Computed values

cubic perovskite barium metatitanate, neutral missing Ba atom, 35-atom simulation cell
functional: PBE+U
remark: doubtful
net spin moment of the cell: 1.999 μB

tetragonal LuBi2O4Cl (P4/mmm), Se replacing Cl, 1 out of 4
functional: DFT (PBE)
remark: doubtful
net spin moment of the cell: 0.853 μB
largest spin moment on one atom: 0.266 μB

rhombohedral Mg4SSe3 (R3m), Sb replacing Se (site 1 of 3), 1 out of 12
functional: DFT-LDA
remark: doubtful: the moment doesn't fit the electron count, so bands are partly filled on this k-mesh
net spin moment of the cell: 0.775 μB
largest spin moment on one atom: 0.211 μB

thortveitite (scandium pyrosilicate), neutral antisite Sc on the Si sublattice, 33-atom simulation cell
functional: r2SCAN+rVV10
net spin moment of the cell: 1 μB
largest spin moment on one atom: 0.341 μB

rhombohedral indium aluminum oxide (InAl3O6) (R3), N replacing O (4-fold site), 16.7% N-doped
functional: mBJ
net spin moment of the cell: 1 μB
largest spin moment on one atom: 0.585 μB

Ga7FeSe8 (Cm), far pair
functional: PBE+D3(BJ)
remark: doubtful: the moment doesn't fit the electron count, so bands are partly filled on this k-mesh
net spin moment of the cell: 7.556 μB
largest spin moment on one atom: 3.065 μB

Cd2SeTe (R3m), Bi substituting for Se, 1 in 7
functional: RPBE
net spin moment of the cell: 1 μB
largest spin moment on one atom: 0.181 μB

monoclinic Mg2GeSiN4 (Pc), Ga replacing Si, 1 out of 4
functional: PBEsol+D3(BJ)
net spin moment of the cell: 0.990 μB
largest spin moment on one atom: 0.181 μB

trigonal B2NP (P3m1), neutral missing P atom, 36-atom simulation cell
functional: DFT-LDA
net spin moment of the cell: 1 μB
largest spin moment on one atom: 0.402 μB

tetragonal lanthanum strontium aluminate (I4mm), Hg replacing Al, 1 out of 5
functional: DFT (PBEsol)
net spin moment of the cell: 1 μB
largest spin moment on one atom: 0.240 μB

orthorhombic PbSbO2Cl (Cmcm), In replacing Pb, 1 out of 6
functional: r2SCAN meta-GGA
net spin moment of the cell: 1 μB
largest spin moment on one atom: 0.193 μB

trigonal magnesium zinc oxide (MgZnO2) (P3m1), Cu replacing Mg, 1 out of 9
functional: r2SCAN meta-GGA
net spin moment of the cell: 1 μB
largest spin moment on one atom: 0.671 μB

orthorhombic zirconium titanate (Pmma), Nb replacing Ti, 25% Nb-doped
functional: r2SCAN meta-GGA
remark: doubtful
net spin moment of the cell: 0.250 μB
largest spin moment on one atom: 0.294 μB

rhombohedral lanthanum gallium scandium oxide (LaGaSc2O6) (R3), neutral missing Sc atom (site 1 of 2), 40-atom simulation cell
functional: DFT (PBE)
net spin moment of the cell: 3 μB
largest spin moment on one atom: 0.325 μB

monoclinic tantalum niobium oxide (TaNbO5) (P21/m), N replacing O (next to 1 Nb and 1 Ta), 1 out of 20
functional: r2SCAN meta-GGA
net spin moment of the cell: 1 μB
largest spin moment on one atom: 0.588 μB

tetragonal ReSTe (I-4m2), neutral missing S atom, 24-atom simulation cell
functional: DFT (PBE)
remark: doubtful
net spin moment of the cell: 0.300 μB
largest spin moment on one atom: 0.247 μB

LiC (Immm), Al substituting for C, under -1.5% of biaxial strain in the (100) plane, 1 in 16
functional: revPBE
net spin moment of the cell: 0.995 μB
largest spin moment on one atom: 0.085 μB

wurtzite AlN (P63mc), neutral H interstitial, 36-atom cell
functional: DFT (PBEsol)
net spin moment of the cell: 1 μB
largest spin moment on one atom: 0.417 μB

trigonal Al3PAs2 (P3m1), Ge replacing P, 1 out of 4
functional: r2SCAN meta-GGA
remark: doubtful
net spin moment of the cell: 0.445 μB
largest spin moment on one atom: 0.058 μB

high-temperature tetragonal niobyl phosphate, Hf replacing Nb, 1 out of 4
functional: r2SCAN meta-GGA
net spin moment of the cell: 0.995 μB
largest spin moment on one atom: 0.267 μB

rhombohedral HfSiC2 (R3m), Nb replacing Hf, at a (0001) biaxial strain of +2.25% (ordered structure's axes), site fraction 1/7
functional: r2SCAN meta-GGA
remark: doubtful
net spin moment of the cell: 1 μB

rhombohedral Ni-Cu compound Ni2Cu3 (R-3m), Pt replacing Ni, 12.5% Pt-doped
functional: DFT-LDA
remark: doubtful
net spin moment of the cell: 0.005 μB
largest spin moment on one atom: 0.001 μB

monoclinic indium gallium aluminum arsenide (InGa2Al2As5) (Cm), neutral missing As atom (next to 1 Ga and 3 In), 30-atom simulation cell
functional: DFT (PBEsol)
remark: doubtful
net spin moment of the cell: 0.098 μB
largest spin moment on one atom: 0.013 μB

tetragonal cadmium thiochromite (I41/amd), Ga replacing Cd, 1 out of 4
functional: LAK
remark: doubtful: the moment doesn't fit the electron count, so bands are partly filled on this k-mesh
net spin moment of the cell: 24.88 μB
largest spin moment on one atom: 3.155 μB